Calculated properties

- YInN2 (Cm), (010) plane strained biaxially by +3.6%, remaining dimensions unchanged: GGA-PBEsol direction-averaged hole mass mh (harmonic mean) 0.554 m0, avg. in-plane stress (+ = tension) 12.21 GPa
- Rb2SrBaBr6 (P21/c): GGA-PBE direction-averaged hole mass mh (harmonic mean) 1.591 m0
- InGa3P4 (R3m): r2SCAN+rVV10 direction-averaged hole mass mh (harmonic mean) 0.262 m0
- Pb2ZrHfO6 (R3m), +1.6% strain along [0001], no Poisson relaxation: DFT-LDA direction-averaged hole mass mh (harmonic mean) 0.792 m0, E_strain 2.353 meV atom⁻¹, σ_uniaxial (tensile > 0) 3.292 GPa
- SnPb3O4 (I4mm), (001) plane strained biaxially by -1.2%: rev-vdW-DF2 direction-averaged hole mass mh (harmonic mean) 2.470 m0, E_strain 2.318 meV atom⁻¹, avg. in-plane stress (+ = tension) -1.493 GPa
- W3MoO12 (I4mm), (001) plane strained biaxially by -3%: PW91 (remark: doubtful: the gap is so narrow that the bands may be inverted) direction-averaged hole mass mh (harmonic mean) 1.514 m0
- TaNbO5 (Pm), (001) plane strained biaxially by +0.75%: GGA-PBEsol (remark: doubtful) direction-averaged hole mass mh (harmonic mean) 2.166 m0
- SnSi2Ge3 (Imm2), (001) plane strained biaxially by -1.2%: GGA-PBE (remark: doubtful: the gap is so narrow that the bands may be inverted) direction-averaged hole mass mh (harmonic mean) 0.059 m0
- rhombohedral KNbO3 (R3m), +1% strain along [11-20], no Poisson relaxation: GGA-PBE (remark: doubtful) direction-averaged hole mass mh (harmonic mean) 1.679 m0
- In3Ga5Se6S2 (P3m1): rev-vdW-DF2 direction-averaged hole mass mh (harmonic mean) 0.202 m0
- Zr2Br5Cl3 (P1), (010) plane strained biaxially by -2.4%: GLLB-SC (remark: doubtful) direction-averaged hole mass mh (harmonic mean) 1.585 m0
- GaAlAs2 (Cm): DFT-LDA direction-averaged hole mass mh (harmonic mean) 0.161 m0
- Mg2GeSiN4 (Pc), strained +3% in shear between [100] and [010]: GGA-PBEsol direction-averaged hole mass mh (harmonic mean) 1.667 m0, E_strain 2.418 meV atom⁻¹, σ_shear 2.301 GPa
- Ba3Zr2SnO9 (Cmmm): GGA-PBE (remark: doubtful) direction-averaged hole mass mh (harmonic mean) 1.221 m0
- GaBP2 (R3m), (0001) plane strained biaxially by +1.6%: WC direction-averaged hole mass mh (harmonic mean) 0.247 m0
- Zn4Se2STe (Pm), (010) plane strained biaxially by +1.5%, remaining dimensions unchanged: GGA-PBEsol direction-averaged hole mass mh (harmonic mean) 0.219 m0, E_strain 3.935 meV atom⁻¹, avg. in-plane stress (+ = tension) 2.115 GPa